Q: What does HSE06-D3(BJ)//r²SCAN+rVV10 give for the reaction Hf* + 4 F* + 2 iPrOH(g) → Hf vacancy + HfF2(OiPr)2(g) + 2 HF(g) at a top Hf atom (originally bonded to 6 F; already out on the surface, 6.3 Å from its lattice site) on fluorinated monoclinic HfO2(-111) surface at a F coverage of 18.3 nm⁻² (rebuilt surface structure, A_cell = 1.31 nm²) (remark: r2SCAN+rVV10 missed its lab check on which materials etch; the surface has many rebuilt forms, and lower ones may exist; the surface is metastable, as it has a lower form)?
A: The overall ΔE per removed atom is 3.09 eV.